Calculated properties

SrCu2O2 (I41/amd); r²SCAN; E_f: -1.5 eV/atom
Ti11CrGa6 (P-31m); r²SCAN; E_f: -0.4 eV/atom
Y2Zn2Se5 (Cm); r²SCAN+rVV10; E_f: -1.6 eV/atom
Ti3NiCu2 (P-3m1); GGA-PBEsol; E_f: -0.1 eV/atom
Cd3BeTe4 (Cmc2_1); HSE; E_f: -0.5 eV/atom
Ca5Pd3Te2 (Cmcm); r²SCAN; E_f: -1.1 eV/atom
Hg2CdO2 (R-3m); r²SCAN; E_f: -0.6 eV/atom
PtSnS2 (I4/mmm); r²SCAN+rVV10; E_f: -0.3 eV/atom